Task: estimate the PBEsol result for TlPS2Se2 (space group P1) (on the lattice of InPS2Se2).
Answer: min. optical phonon freq. at Γ (imag. as negative) 56.06 cm⁻¹

Q: What does SevenNet-0 (machine-learned potential) give for monoclinic Ta-Nb-V compound TaNbV3 (space group Cm)?
A: The min. optical phonon freq. at Γ (imag. as negative) is 94.20 cm⁻¹.

Task: estimate the PBEsol result for trigonal Ta2TiV2N5 (tantalum titanium vanadium nitride) (space group P3m1).
Answer: DOS near EF (about ±0.2 eV) 0.321 states/eV per atom, modulus of rigidity (Hill average) 234.6 GPa, polycrystalline Young's modulus (Hill) 570.4 GPa, single-crystal elastic constant C11 620.1 GPa, single-crystal elastic constant C12 193.2 GPa and single-crystal elastic constant C13 134.3 GPa

Task: estimate the PBEsol result for orthorhombic Zr-Ru-Ga compound ZrRuGa (space group Imma).
Answer: mean atomic volume 16 Å³/atom

Q: What does SG4 give for Zr3N (space group R-3c)?
A: The theoretical band gap Eg is 0.0 eV.

Task: estimate the HSE06 result for hexagonal V3ZnC2 (vanadium zinc carbide) (space group P63/mmc).
Answer: mean atomic volume 11 Å³/atom

Task: estimate the r²SCAN+D3(BJ)-ATM result for orthorhombic CaAg4P2 (calcium silver phosphide) (space group Cmmm) (-1.6% (001) biaxial strain).
Answer: DOS near EF (about ±0.2 eV) 0.226 states/eV per atom, strain energy Es 4.043 meV/atom and mean in-plane stress σ∥ (positive = tensile) -2.320 GPa

Task: estimate the MACE-MPA-0 (machine-learned potential) result for hexagonal La2O (lanthanum oxide) (space group P63mc).
Answer: min. optical phonon freq. at Γ (imag. as negative) 14.85 cm⁻¹